Computed values

- ScSbO4 (I-4): revPBE+D3(BJ)-ATM formation energy -1.89 eV/atom
- AgO2Sc (#141): MACE-MPA-0+D3(BJ) (machine-learned potential) formation energy -2.25 eV/atom
- NbO4Y (#115): MACE-MPA-0 (machine-learned potential) formation energy -3.04 eV/atom
- PtSnTe4 (#10): PBE (remark: doubtful: it includes the strain energy of another functional's geometry) formation energy -0.22 eV/atom
- CoMnRuSi (#216): MACE-MPA-0 (machine-learned potential) formation energy -0.42 eV/atom
- AlGaSe3 (#12): PET-MAD-S 1.6 (machine-learned potential) formation energy -0.78 eV/atom
- CrO3Pr (#62): PBE+U formation energy -3.13 eV/atom
- AlB2Hf2 (#65): AM05 (remark: doubtful: it includes the strain energy of another functional's geometry) formation energy -0.76 eV/atom
- Al2GaInN4 (#1): PET-OMAD-S (machine-learned potential) formation energy -0.86 eV/atom
- Ga5ScN6 (R3): LDA (remark: doubtful: it includes the strain energy of another functional's geometry) formation energy -1.13 eV/atom
- As2Ga3InSb2 (#35): PBE+D3 formation energy -0.21 eV/atom
- AlGa2NSb2 (#156): PBE formation energy 0.09 eV/atom